Computed values

Calculations on K3Ac2NpS6 (C2/m) with r2SCAN+rVV10 yield an electron effective mass of 0.64 m_e.
Calculations on Mg2PSe (R3m) with DFT (r2SCAN) yield an electron effective mass of 0.21 m_e.
Calculations on Na3Np2TaN6 (C2/m) with DFT (r2SCAN) yield an electron effective mass of 1.20 m_e.
With r2SCAN+U, we obtain for K3UCl6 (P2_1/c) an electron effective mass of 43.00 m_e.
Calculations on Dy3Au3Sb4 (I-43d) with DFT (r2SCAN) yield an electron effective mass of 0.29 m_e.
With DFT (r2SCAN), we obtain for Cs3ScF6 (P4/mnc) an electron effective mass of 0.49 m_e.
With r2SCAN+rVV10, we obtain for Cs2KDyCl6 (Fm-3m) an electron effective mass of 1.40 m_e.
Calculations on BaCu2S2 (I4_1/amd) with DFT (r2SCAN) yield an electron effective mass of 0.38 m_e.
Calculations on CsVIO6 (P312) with DFT (r2SCAN) yield an electron effective mass of 6.40 m_e.
With r2SCAN+rVV10, we obtain for Cs7Cd3Br13 (I4/mcm) an electron effective mass of 0.47 m_e.
Calculations on C5H4INO (Pna2_1) with r2SCAN+rVV10 yield an electron effective mass of 11.00 m_e.
With DFT (r2SCAN), we obtain for YAgS2 (Pnma) an electron effective mass of 1.20 m_e.
Calculations on AuGeP (C2) with DFT (r2SCAN) yield an electron effective mass of 0.26 m_e.
Calculations on Na2Li2ZnTeO6 (C2) with DFT (r2SCAN) yield an electron effective mass of 0.47 m_e.
With r2SCAN+rVV10, we obtain for C14H14CuN2O6 (P-1) an electron effective mass of 14.00 m_e.
Calculations on ScAlN2 (Pmc21) with DFT (r2SCAN) yield an electron effective mass of 1.90 m_e.
With r2SCAN+U, we obtain for SrNi(SO4)2 (R-3) an electron effective mass of 48.00 m_e.
Calculations on CdMn2Br6 (C2/m) with r2SCAN+U+rVV10 yield an electron effective mass of 0.42 m_e.
With DFT (r2SCAN), we obtain for BaEu6H2Si3B6O26 (P6mm) an electron effective mass of 32.00 m_e.
With hybrid DFT (HSE06), we obtain for Cu2PO4 (P-1) an electron effective mass of 5.70 m_e.
Calculations on Cs2MgS2 (Ibam) with r2SCAN+rVV10 yield an electron effective mass of 0.34 m_e.
Calculations on MgVP2O7 (P-1) with r2SCAN+U yield an electron effective mass of 0.51 m_e.
Calculations on Ca5Cr3O13 (P1) with r2SCAN+U yield an electron effective mass of 36.00 m_e.
Calculations on BaSrCdSbP (Cmc2_1) with r2SCAN+rVV10 yield an electron effective mass of 0.24 m_e.
Calculations on Ba2AlSiP (P21/m) with r2SCAN+rVV10 yield an electron effective mass of 0.49 m_e.
Calculations on C4H5N5O2 (P21/c) with r2SCAN+rVV10 yield an electron effective mass of 7.40 m_e.
With r2SCAN+rVV10, we obtain for Ba2CdPuS5 (Cmc2_1) an electron effective mass of 12.00 m_e.
With r2SCAN+U+rVV10, we obtain for Cs3Rb3MnCl8 (R-3m) an electron effective mass of 0.53 m_e.
Calculations on BaMn3(CO3)4 (R32) with r2SCAN+U yield an electron effective mass of 2.00 m_e.
With r2SCAN+rVV10, we obtain for CsPbMgCl6 (P312) an electron effective mass of 3.30 m_e.
With r2SCAN+U, we obtain for Ba2CeMoO6 (I4/m) an electron effective mass of 6.30 m_e.
With r2SCAN+rVV10, we obtain for C2PN3Cl4 (Cmcm) an electron effective mass of 6.00 m_e.